Calculated properties

formula, space group, theory, remark, formation enthalpy [eV per atom], lab value
ordered Sn0.5Si0.5O2, Cc, PBEsol, -, -2.10, -
Ca3Al2Si2, Immm, BLYP, doubtful: it includes the strain energy of another functional's geometry, -0.56, -
Hf2NbSb, P4/mmm, r2SCAN, -, -0.38, -
KInO2, P63/mmc, MACE-MPA-0+D3(BJ) (machine-learned potential), -, -1.83, -
MgMoO4, C2/c, LDA, doubtful: it includes the strain energy of another functional's geometry, -2.62, MgMoO4 (C2/m): formation enthalpy = -335.5 kcal/mol (298 K)
ordered In0.4Ga0.2Al0.4As, C2, r2SCAN, -, -0.50, -
RaSr3S4, Cmmm, PET-MAD-S 1.6 (machine-learned potential), -, -2.41, -
Ta2IrAl3, P63/mmc, PET-OMat-S (machine-learned potential), -, -0.56, -
Ba3Rh3CuIr2Sn6, F222, LDA, doubtful: it includes the strain energy of another functional's geometry, -0.44, -
ordered In2S1.5Se1.5, Pm, r2SCAN+D3(BJ)-ATM+SOC, doubtful: it includes the strain energy of another functional's geometry, -0.70, -
KTlCdSnTe4, I222, vdW-DF-cx, doubtful: it includes the strain energy of another functional's geometry, -0.45, -
PdSe2, Pa-3, optB88-vdW, doubtful: it includes the strain energy of another functional's geometry, -0.21, -
V5MoFe4, P4/mmm, r2SCAN, doubtful, -0.06, -
Y5RhPd4, P4/mmm, r2SCAN, -, -0.91, -
BaAu2Bi4, P4_2/mnm, MACE-MPA-0 (machine-learned potential), -, -0.34, -
Sc3GaO, Cmcm, HSE06, doubtful: it includes the strain energy of another functional's geometry, -1.60, -
CaPt2Ga2, I4/mmm, PET-OMat-S (machine-learned potential), -, -0.83, -
CdHg3S3Se, Amm2, MS2, -, -0.24, -
ordered Sr0.75Ca0.25PdAg, Pmm2, PET-OMat-S (machine-learned potential), -, -0.48, -
CoTi2Ge2, P4/mbm, LDA, doubtful: it includes the strain energy of another functional's geometry, -0.57, -
Pt2ZnGa2, P4/mbm, PBEsol, -, -0.49, -
Mg3Pd4Al2, P-3m1, r2SCAN+rVV10, doubtful: it includes the strain energy of another functional's geometry, -0.72, -
ordered WAl0.5In0.5O4, Cm, revTPSS, doubtful: it includes the strain energy of another functional's geometry, -2.08, -
BaBiSbB2O7, R3, MACE-MPA-0+D3(BJ) (machine-learned potential), -, -2.25, -
Mg4ZrZn5, P4/mmm, HSE06, doubtful: it includes the strain energy of another functional's geometry, -0.11, -
ordered Cd0.125Hg0.125Zn0.75Te0.125Se0.875, Cm, AM05, doubtful: it includes the strain energy of another functional's geometry, -0.46, -
Eu2Ca4Sn5Pb3, C2, PBEsol, -, -0.53, -
HgPtCl6, C2/m, PET-OMat-S+D3(BJ) (machine-learned potential), -, -0.74, -
chalcopyrite ZnSiAs2, I-42d, HSE06, -, -0.29, formation enthalpy = -92.9 kJ/mol
TiPt2Zn2, C2/m, LDA, doubtful: it includes the strain energy of another functional's geometry, -0.62, -
BiAlTe3, P2_1/m, HSE06, -, -0.34, -
alpha-SnO, -, SevenNet-0 (machine-learned potential), doubtful: it includes the strain energy of another functional's geometry, -1.30, "formation enthalpy = -68.4 kcal/mol (single crystal, 298 K)"